Computed values

1. Sc3InC in #166, Tl substitutional on In, 1/7 substitution: r2SCAN+SOC (remark: doubtful: the average over energy may be far from the value at the Fermi level itself, and can even change the other way) N(E) within ~0.4 eV of E_F 0.209 states/eV per atom
2. W2Si in #70: r2SCAN+SOC N(E) within ~0.4 eV of E_F 0.471 states/eV per atom
3. BaCaPt2Ga2 in P-3m1, Mg substituting for Ca, 1 in 4: r2SCAN+rVV10 N(E) within ~0.4 eV of E_F 0.539 states/eV per atom
4. CrAu5 in #65: r²SCAN N(E) within ~0.4 eV of E_F 0.331 states/eV per atom, highest spin moment of any atom 3.943 Bohr magnetons
5. LaIrRhAs2 in #67, P substitutional on As (4-fold site), 1/12 substitution: HSE N(E) within ~0.4 eV of E_F 0.419 states/eV per atom
6. HfV8Mo3 in #156: HSE N(E) within ~0.4 eV of E_F 0.459 states/eV per atom
7. UAgCu4 in #216, Zr substitutional on U, 1/4 substitution: PBEsol+SOC (remark: not the ground state) N(E) within ~0.4 eV of E_F 0.951 states/eV per atom, total spin moment m_s of the cell 3.208 Bohr magnetons, highest spin moment of any atom 1.148 Bohr magnetons, maximum absolute local orbital moment 2.383 Bohr magnetons
8. ordered PtSe1.6Te0.4 in #164: r2SCAN+D3(BJ) N(E) within ~0.4 eV of E_F 0.279 states/eV per atom